Task: estimate the GGA-PBE result for cubic perovskite AlLaO₃ (-1% strain applied along the [110] axis).
Answer: density 6.446 g/cm³, mean distance to the nearest neighbour 2.055 Å, shortest distance from La to its first shell of neighbours 2.669 Å, longest distance from La to its first shell of neighbours 2.698 Å and mean transverse strain 0.221 %
In experiments on unstrained AlLaO3 (perovskite, R-3c), the density is 6.532 g/cm³ (from unit-cell volume).